Within r²SCAN, MgSnZn6O8 (Cm, #8) (remark: doubtful: the cell and its end members may not have kept one structure) is found to have an excess enthalpy over a mechanical mixture of Cm MgZn3O4 and Cm SnZn3O4 of 38.01 meV/atom.